Ni substituting for W at the (211) twin boundary in C11b WSi2, one solute atom per 0.85 nm²; DFT (PBEsol) (remark: not checked against measurements); solute-induced change in the work of separation per solute atom in the Rice-Wang model, lowest-energy site on either fracture surface (negative = embrittling) -1.78 eV
water-induced Al–N bond scission in aqueous Al(OH)2(H2O)-NH2 (a molecular model of AlN), 3 further explicit waters, in pure water, hydrolysis; r²SCAN-D4/SMD//B3LYP-D4 (remark: this method missed its lab check; the change with temperature is unreliable; the metal has fewer neighbors than in many solids, so may react far more easily than its film; the metal may hold too few waters; ωB97M-V's barriers on metals are below measured ones); log10 of the Eyring rate constant per bond (s⁻¹) in pure water at 80 °C 7.7; log10 of the Eyring rate constant per bond (s⁻¹) in pure water at 160 °C 7.3
wurtzite-type ZnO with manganese substituted on 33.3% of the cation sites, stress-free, one quasi-random Zn32Mn16O48 cell; r²SCAN+rVV10 (remark: an electronic state is unsure); average AIM (Bader) charge of Zn 1.28 e; average AIM (Bader) charge of Mn 1.43 e; average AIM (Bader) charge of O -1.33 e
amorphous multicomponent oxide with In, Ga and Zn cations in a mole ratio of 1:3:6, O atom (bonded to 1 Ga and 2 Zn at 1.86 to 1.89 Å), defect-free, quenched sample 8; r2SCAN meta-GGA (remark: such values missed their lab check; a learned potential made the glass); C_Q (e²qQ/h) of ¹⁷O 4.89 MHz; electric-field-gradient (EFG) asymmetry η 0.15
bimolecular gas-phase abstraction step GeH3 + SiF4 → GeH3F + SiF3; transition-state theory with Eckart tunneling on CCSD(T)//ωB97X-D3(BJ) (remark: this method's rates of abstraction were about tenfold off measurements; its basis overbinds saddles with such heavy atoms, so the barrier is probably too low); log10 rate constant (cm3 molecule-1 s-1, 100 °C, high-P limit) -38.3; log10 rate constant (cm3 molecule-1 s-1, 200 °C, high-P limit) -32.9; log10 rate constant (cm3 molecule-1 s-1, 300 °C, high-P limit) -29.3; log10 rate constant (cm3 molecule-1 s-1, 400 °C, high-P limit) -26.7
zircon-type HfSiO4, Cu dopant on a Hf site (Cu_Hf), charge -2, spin 1/2, about C2v symmetry, nucleus: Si with 4 O at 1.62 to 1.64 Å, 3.51 Å from the atom with the most spin, mean of 2 alike; r²SCAN on HSE06 geometries; integrated spin magnetization in the atom's Voronoi volume 0.004 electrons
Si diffusion along the Σ11 (332)[1-10] symmetric tilt grain boundary in bcc W; DFT (PBEsol) (remark: the same calculation in r2SCAN missed its lab check); Ea along [1-10], with any defect formation energy included 3.71 eV; Ea along [11-3], with any defect formation energy included 2.70 eV; activation energy difference relative to bulk diffusion, along the easiest direction -2.27 eV; activation enthalpy of s·δ·Dgb relative to volume diffusion, lowest-energy direction -3.36 eV
theta-Al2O3 (space group C2/m), Si on Al's site next to a vacancy of Al, charge -2, C2h symmetry, atom: the defect's Si, with 6 O as neighbours; PBEsol at r²SCAN's lattice; highest single-atom vibrational wavenumber with all other atoms frozen 628 cm-1
Cu (space group Fm-3m), random substitution of copper by rhodium, 2.9 per 100 lattice sites, atoms at rest, averaged over directions; PBEsol + Kubo-Greenwood; ρ0 9.6 micro-ohm cm; specific residual resistivity of the defects ρ0/c 3.3 μΩ cm per % of sites
diamond cubic Si (space group Fd-3m), C on Si's site next to interstitial Cr, net spin 5 μB at charge +1 and 4 μB at charge 0, in a metastable form at charge 0; HISS (remark: the pair isn't bound at some charges; a lower electronic state isn't ruled out; this method missed its lab check); transition level ε(+/0) measured from the VBM 1.40 eV; donor ionization energy (+/0) 0.03 eV
reaction NiCp2* → Ni(Cp)* + (Cp)* on Ni/Si-terminated NiSi(111) precovered with 5.2 Cl per nm², 1.54 nm² cell; rev-vdW-DF2 (remark: this method missed its lab check on clean surfaces' barriers; the layer rearranges into a higher form than its reference, and a lower one may exist; the search may have missed a lower arrangement of the layer; any barrier to entering the layer is left out; DFT didn't follow the whole path); apparent activation energy relative to the gas-phase reactant 0.25 eV
clean (001) face of TiSi2 in the C54 structure, Al atom (in CH3AlCl2; bonded to C and 2 Cl, and to 2 Si and 2 Ti of the surface) of reacted AlMeCl2 (inserted into a surface bond), coverage 0.64 per nm²; r²SCAN on r²SCAN+rVV10 geometries (remark: the thin slab distorts; the surface is metastable, as it has a lower form; other products may be lower); atoms-in-molecules (AIM) charge on Al in the ground state 2.08 e; Bader charge on Al in the core-hole state, including the charge of the hole 1.23 e; adsorbate Bader electron gain in the core-hole state (overstates charge transfer) 1.53